an isolated pair of neutral V and Hf atoms, lowest electronic state found, relative to the separate atoms
functional: scalar-relativistic LDA
remark: not checked against measurements
interaction energy (0.3 Å apart): 9219.9 eV
interaction energy (0.35 Å apart): 6129.8 eV
interaction energy (0.4 Å apart): 4165.2 eV
interaction energy (0.45 Å apart): 2889.2 eV
interaction energy (0.5 Å apart): 2055.7 eV
interaction energy (0.6 Å apart): 1109.1 eV